First-principles data

- freestanding anatase-phase (I41/amd) TiO2 nanosheet with (100) faces and 8 cation layers, 2×1 cell, with 2 × (O replaced by 2 F) on each face per 72 Å² cell: r²SCAN+rVV10 (remark: not checked against measurements) average Bader charge per cation in cation layer 1 from each surface, both sides averaged 2.35 e, average Bader charge per cation in cation layer 2 from each surface, both sides averaged 2.35 e, average Bader charge per cation in cation layer 3 from each surface, both sides averaged 2.36 e, average Bader charge per cation in cation layer 4 from each surface, both sides averaged 2.36 e
- freestanding (001)-oriented ZrO2 thin film 3 cation layers thick, cut from the ferroelectric orthorhombic Pca2_1 phase, polar axis c, 1×2 cell, with 1 × (O²⁻ added on the positive face and O²⁻ taken off on the negative face) per 53 Å² cell: r²SCAN+rVV10 (remark: not checked against measurements; it may have no barrier to the lower form; only metastable) layer-averaged cation Bader charge (cation layer 1, numbered from the positive face of the polarisation) 2.58 e, layer-averaged cation Bader charge (cation layer 2, numbered from the positive face of the polarisation) 2.66 e, layer-averaged cation Bader charge (cation layer 3, numbered from the positive face of the polarisation) 2.59 e
- substrate-free HfO2 film 6 cation layers thick, cut parallel to the (001) plane of the antipolar Pbca crystal, indexed on a 10.0 × 5.2 × 5.0 Å cell, with 5 H2O taken up on each face per 52 Å² cell: r²SCAN+rVV10 (remark: not checked against measurements) average Bader charge per cation in cation layer 1 from each surface, both sides averaged 2.65 e, average Bader charge per cation in cation layer 2 from each surface, both sides averaged 2.66 e, average Bader charge per cation in cation layer 3 from each surface, both sides averaged 2.66 e
- substrate-free Hf0.5Zr0.5O2 film 6 cation layers thick, cut parallel to the (100) plane of the antipolar Pbca crystal, indexed on a 10.0 × 5.2 × 5.1 Å cell, Hf and Zr in alternate planes, with 2 × (O replaced by 2 F) on each face per 27 Å² cell: r²SCAN+rVV10 (remark: not checked against measurements) average Bader charge per cation in cation layer 1 from each surface, both sides averaged 2.76 e, average Bader charge per cation in cation layer 2 from each surface, both sides averaged 2.68 e, average Bader charge per cation in cation layer 3 from each surface, both sides averaged 2.67 e